[r2SCAN meta-GGA] LaRhAs (P63/mmc, No. 194): mean interband ε2 from 800 to 2500 nm = 21
[r2SCAN shifted to the HSE06 gap] K2Mg2TeO6 (C2/m, No. 12): refractive index at long wavelengths = 1.68, electronic permittivity = 2.83, refractive index at 589 nm = 1.70, birefringence at long wavelengths = 0.030, birefringence at 589 nm = 0.031, Abbe number = 50
[r2SCAN meta-GGA] MoZn (I4/mmm): formation energy = 0.04 eV per atom
[r2SCAN+rVV10 shifted to the HSE06 gap] Ca2AgBiSe4 (P2/m, No. 10): refractive index at 589 nm (at 37° from a) = 3.13, refractive index at 589 nm (along b) = 3.20, refractive index at 589 nm (at 17° from c) = 3.37
[r2SCAN meta-GGA] Ta3Mn (P4/mmm): interband ε2 (0.5 eV) = 46, interband ε2 (0.75 eV) = 24, interband ε2 (1 eV) = 20, interband ε2 (1.25 eV) = 26, interband ε2 (1.5 eV) = 31, interband ε2 (2 eV) = 23
[r2SCAN+rVV10] Cs2Ag2HgCl6 (R-3m): mean Bader charge (Cs) = 0.89 e, mean Bader charge (Ag) = 0.52 e, mean Bader charge (Hg) = 0.95 e, mean Bader charge (Cl) = -0.63 e
[r2SCAN meta-GGA] huntite-type TmAl3(BO3)4: field gradient Vzz (Al) = -0.36 ×10²¹ V/m², field gradient's asymmetry (Al) = 0.13, quadrupole coupling size (Al) = 1.28 MHz, highest NQR line (Al) = 0.382 MHz
[r2SCAN meta-GGA] Cr4PuSe8 (R-3m, No. 166): nearest neighbours (Cr–Se) = 2.51 Å, nearest neighbours (Pu–Se) = 2.82 Å